Simulation summary

(1 0 2)-oriented Al2IrRh surface in P4/mmm by r2SCAN => workfunction 5.03 eV
Co8Ge in I4/mmm, double counting: fixed, bands: pbesol, kelvin: 600 by PBEsol+DMFT at 600 K with a fixed double counting, paramagnetic => DMFT bandgap Eg in the PM phase 0.0 eV, DMFT mass enhancement 2.13, γ per formula unit (DMFT) 141.9 mJ/(mol K²), largest persistent on-site moment along one axis in the paramagnetic DMFT solution 0.72 μB, largest DMFT instantaneous on-site magnetic moment (z component) 1.59 μB
AuSbO4 in P21/c by r2SCAN => mass per unit volume 9.19 g cm⁻³, cohesive energy per atom 3.77 eV/atom
ZnSeF6 in R-3 by r2SCAN+rVV10 => formation enthalpy -2.12 eV/atom